Calculated properties

Crystal & Space group & System & Functional & DOS within ~0.2 eV of E$_{F}$ [states/eV per atom] & Near-E$_{F}$ spin polarization [%] & Largest single-site spin moment (m$_{max}$) [μB] \\
\hline
F$_{6}$NO$_{2}$Pt & Cmmm & pressure: 6 GPa & r2SCAN meta-GGA & 0.507 & -92.78 & 0.406 \\